Calculations on chalcopyrite AgAlS2 (I-42d) with DFT-HSE06 yield a calculated least direct gap of 3.16 eV. In the lab, it shows a band gap of 3.13 eV (chalcopyrite).